Simulation summary

When the reaction Y* + BCl3(g) → [1 B in Y's place]* + YCl3(g) at a top Y atom (originally bonded to 5 O) on clean (111) surface of bixbyite Y2O3 (1.94 nm² cell) is calculated with rev-vdW-DF2//r2SCAN+rVV10 (remark: not checked against measurements), the reaction energy of the conversion is 0.85 eV.
When the reaction Zn* + SiCl4(g) → [1 Si in Zn's place, with 2 Cl adsorbed]* + ZnCl2(g) at a top Zn atom (originally bonded to 3 O) on bare (10-10) surface of wurtzite ZnO (1.34 nm² cell) is calculated with RPBE//r2SCAN+rVV10 (remark: not checked against measurements), the reaction energy of the conversion is -2.72 eV.
We ran HSE06-D3(BJ)//r2SCAN+rVV10 on the reaction Hf* + NbF5(g) → [1 Nb in Hf's place, with 1 F adsorbed]* + HfF4(g) at a top Hf atom (originally bonded to 5 O) on bare amorphous HfO2 surface (1.19 nm² cell) (remark: not checked against measurements; one patch of a glass that a learned potential made) and found that its reaction energy of the conversion is -1.38 eV.
When the reaction Zr* + TiCl4(g) → [1 Ti in Zr's place]* + ZrCl4(g) at a top Zr atom (originally bonded to 6 O) on bare (-111) surface of monoclinic ZrO2 (1.33 nm² cell) is calculated with RPBE//r2SCAN+rVV10 (remark: not checked against measurements), the reaction energy of the conversion is 0.39 eV.
We ran r2SCAN+rVV10 on the reaction Al* + TaCl5(g) → [1 Ta in Al's place, with 2 Cl adsorbed]* + AlCl3(g) at a top Al atom (originally bonded to 3 O) on bare amorphous Al2O3 (1.11 nm² cell) (remark: not checked against measurements; one patch of a glass that a learned potential made) and found that its reaction energy of the conversion is -1.68 eV.
When the reaction In* + TaCl5(g) → [1 Ta in In's place, with 2 Cl adsorbed]* + InCl3(g) at a top In atom (originally bonded to 5 O) on clean (111) surface of bixbyite In2O3 (1.78 nm² cell) is calculated with ωB97M-V//r2SCAN+rVV10 (remark: not checked against measurements), the reaction energy of the conversion is -4.44 eV.
We ran r2SCAN+rVV10 on the reaction Ti* + HfCl4(g) → [1 Hf in Ti's place]* + TiCl4(g) at a top Ti atom (originally bonded to 5 O) on bare r-TiO2(110) (r = rutile) (1.15 nm² cell) (remark: not checked against measurements; sensitive to the slab's thickness) and found that its reaction energy of the conversion is -0.02 eV.
When the reaction Cu* + Al(CH3)3(g) → [1 Al in Cu's place, with 2 CH3 adsorbed]* + Cu(CH3)(g) at a top Cu atom (originally bonded to 1 O) on Cu2O(111) at zero adsorbate coverage (1.24 nm² cell) is calculated with r2SCAN+rVV10 (remark: not checked against measurements), the reaction energy of the conversion is -1.41 eV.